InGeS3 [P-31m], valence-band holes by HSE06 + SOC -> Seebeck coefficient S at T = 300 K and doping concentration 1e+18 cm⁻³ 637 μV/K, Seebeck coefficient S at T = 300 K and doping concentration 1e+19 cm⁻³ 439 μV/K, Seebeck coefficient S at T = 300 K and doping concentration 1e+20 cm⁻³ 242 μV/K, Seebeck coefficient S at T = 300 K and doping concentration 1e+21 cm⁻³ 68 μV/K
Cd4SeS3 [Pmn21], valence-band holes by r2SCAN + SOC -> Seebeck coefficient S at T = 300 K and doping concentration 1e+18 cm⁻³ 541 μV/K, Seebeck coefficient S at T = 300 K and doping concentration 1e+19 cm⁻³ 346 μV/K, Seebeck coefficient S at T = 300 K and doping concentration 1e+20 cm⁻³ 171 μV/K, Seebeck coefficient S at T = 300 K and doping concentration 1e+21 cm⁻³ 69 μV/K
Sr2SnBiP [P21/m], valence-band holes by r2SCAN + SOC (remark: The undoped crystal's own electrons and holes change the coefficient by 10 μV/K or more up to 10¹⁹ per cm³ at 600 K and up to 10²⁰ at 900 K, and the second set's often at heavier doping and lower temperature too. Those values, of which some even have their sign reversed, hang on the gap, and on giving electrons and holes the same relaxation time. r2SCAN usually makes a gap too narrow. HSE06 gives these bands a gap of 0.40 eV) -> Seebeck coefficient S at T = 300 K and doping concentration 1e+18 cm⁻³ 437 μV/K, Seebeck coefficient S at T = 300 K and doping concentration 1e+19 cm⁻³ 251 μV/K, Seebeck coefficient S at T = 300 K and doping concentration 1e+20 cm⁻³ 119 μV/K, Seebeck coefficient S at T = 300 K and doping concentration 1e+21 cm⁻³ 33 μV/K
BaV2O6 [P-31m], holes by HSE06 + SOC -> Seebeck coefficient S at T = 300 K and doping concentration 1e+18 cm⁻³ 498 μV/K, Seebeck coefficient S at T = 300 K and doping concentration 1e+19 cm⁻³ 302 μV/K, Seebeck coefficient S at T = 300 K and doping concentration 1e+20 cm⁻³ 129 μV/K, Seebeck coefficient S at T = 300 K and doping concentration 1e+21 cm⁻³ 66 μV/K
CuGeSiP3 [Cm], valence-band holes by HSE06 + SOC -> Seebeck coefficient S at T = 300 K and doping concentration 1e+18 cm⁻³ 509 μV/K, Seebeck coefficient S at T = 300 K and doping concentration 1e+19 cm⁻³ 313 μV/K, Seebeck coefficient S at T = 300 K and doping concentration 1e+20 cm⁻³ 128 μV/K, Seebeck coefficient S at T = 300 K and doping concentration 1e+21 cm⁻³ 17 μV/K
ZnBeTe2 [P-4m2], electrons by HSE06 + SOC -> Seebeck coefficient S at T = 300 K and doping concentration 1e+18 cm⁻³ -347 μV/K, Seebeck coefficient S at T = 300 K and doping concentration 1e+19 cm⁻³ -166 μV/K, Seebeck coefficient S at T = 300 K and doping concentration 1e+20 cm⁻³ -76 μV/K, Seebeck coefficient S at T = 300 K and doping concentration 1e+21 cm⁻³ -48 μV/K
C8H5N4NaO4 [P-1], n-type carriers by HSE06 + SOC (remark: The electrons are so heavy that they may hop rather than move in bands, which the calculation assumes) -> Seebeck coefficient S at T = 300 K and doping concentration 1e+18 cm⁻³ -666 μV/K, Seebeck coefficient S at T = 300 K and doping concentration 1e+19 cm⁻³ -468 μV/K, Seebeck coefficient S at T = 300 K and doping concentration 1e+20 cm⁻³ -272 μV/K, Seebeck coefficient S at T = 300 K and doping concentration 1e+21 cm⁻³ -90 μV/K
Sr3Ga2O6 [I4/mmm], electrons by r2SCAN + SOC -> Seebeck coefficient S at T = 300 K and doping concentration 1e+18 cm⁻³ -386 μV/K, Seebeck coefficient S at T = 300 K and doping concentration 1e+19 cm⁻³ -198 μV/K, Seebeck coefficient S at T = 300 K and doping concentration 1e+20 cm⁻³ -67 μV/K